Computed values

According to Stillinger-Weber (force field), HgZnCdSSe2 (P1) has a G_VRH of 28.31 GPa, a Young's modulus (Voigt–Reuss–Hill average) of 73.68 GPa, a ΔH_mix relative to HgZn2SSe2 (Cm) and HgCd2SSe2 (Cm) of 4.964 meV/atom, a Poisson's ratio (Voigt–Reuss–Hill average) of 0.301, a polycrystalline longitudinal sound velocity of 3.987 km/s and a shear sound speed (polycrystalline) of 2.126 km/s.

At the SCAN+rVV10 level, a (11-20)-oriented rhombohedral Mg8LaSb6 surface (R-3, no. 148) (8.1 Å film) shows a DOS near EF (about ±0.2 eV) of 0.298 states/eV per atom.